DFT results

Compound & Space group & Functional & D(E$_F$) with spin-orbit interaction [per eV per atom] \\
\hline
Sc$_3$CBi & Cmmm & r2SCAN & 0.50 \\